{"formula": "N_O in a stack of (010)-oriented m-ZrO₂ between (001)-oriented TiN electrodes with an O excess of 5.5 nm⁻²", "case": "at interface 1, 0.7 Å away from the last atomic plane of the electrode, bonded to 1×Ti and 2×Zr, 9.2×10¹³ cm⁻²", "xc": "HSE", "remark": "one site in one model; the defect moves or rebonds away from this site; includes another atom's leaving its site; includes a wider rearrangement of the stack; not checked against measurements", "formation energy at the electrode's Fermi level (against N2 molecules and O2 molecules) [eV]": 2.81}